Calculated properties

At the rev-vdW-DF2 level, YZr5C2N in P3m1 shows a mean atomic volume of 17 A^3/atom.